Within r2SCAN, a Zn atom (bonded to 4 O; 2.77 Å from the defect) at an O vacancy (charge +2; the missing O was bonded to 2 In and 1 Zn; nearest metals Zn at 2.8 Å, In at 2.9 Å, Zn at 3.2 Å, In at 3.3 Å and Ga at 3.6 Å) in underdense amorphous InGaZnO$_{4}$ of density 5.53 g/cm³ (remark: not checked against measurements; a learned potential made the glass; without the cell's charged background, about 0.2 eV higher per unit of positive charge; with the core hole its sign may differ) is found to have an initial-state Zn 1s binding-energy shift (relative to its element's mean in the defect-free film) of 0.27 eV and an initial-state Zn 1s binding-energy shift (relative to the same atom without the defect) of 0.29 eV.